With r²SCAN+rVV10, we obtain for CsPb2I5 in I4/mcm a D$_{calc}$ of 6.09 g/cc, an energy relative to competing phases of 7 meV/atom and a cohesive energy per atom of 2.80 eV per atom.